Computed values

Q: What does HSE06 give for interstitial N (N<sub>i</sub>) diffusion in rhombohedral LiTaO<sub>3</sub> (q=+3)?
A: The energy barrier for migration within the (0 0 1) plane is 0.95 eV.

Task: estimate the r2SCAN result for a (103)-oriented CaCo<sub>2</sub>Ge<sub>2</sub> surface (I4/mmm, #139) (top layer Co, then Ge).
Answer: average surface stress (f<sub>xx</sub> + f<sub>yy</sub>)/2 (positive in tension) -0.6 N/m